* ZrScNi₇ (Cm, No. 8): SevenNet-l3i5 (machine-learned potential) volume 12.8 Å³ per atom
* WAs (P4/nmm): DFT-PBEsol formation energy 0.05 eV per atom
* Ga3AlN3P (Ima2): PBEsol+D3(BJ) (remark: doubtful: it includes the strain energy of another functional's geometry) formation energy -0.48 eV per atom
* Ti₂SnZrS₈ (P3m1, No. 156): DFT (LDA) (remark: doubtful: the gap is so narrow that the bands may be inverted) hole mass (harmonic mean over directions) 0.828 m_e
* Mn₂FePt₉ (P3̄m1, No. 164): PBEsol+DMFT calculated band gap 0.00 eV
* LaZn2GeP (Cmcm): DFT-PBEsol volume 19.9 Å³ per atom
* CdNbF₆ (Fm3̄m, No. 225), with the lattice vectors of PbNbF₆: DFT (LDA) (remark: doubtful: the average over energy may be far from the value at the Fermi level itself, and can even change the other way) density of states within about 0.2 eV of the Fermi level 0.567 states/eV per atom
* ordered Si₀.₅Sn₀.₅ (P4̄m2, No. 115): DFT-r2SCAN density 4.516 g/cm³, mean distance to the nearest neighbour 2.545 Å, lattice constant a 4.220 Å, lattice constant c 12.12 Å, mean distance from the Sn site to its 4 nearest neighbours 2.679 Å
* CoFe₃ (R3̄m, No. 166): MACE-MPA-0 (machine-learned potential) volume 11.8 Å³ per atom
* ordered Sn₀.₅Si₀.₅O₂ (P312, No. 149), P312 configuration, 88% heteroatomic pairs: vdW-DF (remark: doubtful: it includes the strain energy of another functional's geometry) formation energy -1.91 eV per atom
* SnZnSe₂ (P3m1, No. 156): r2SCAN+D3(BJ) volume 27.3 Å³ per atom
* La₂Cr₂CSi₂ (I4/mmm, No. 139), under 4 GPa: DFT-PBEsol volume 16.8 Å³ per atom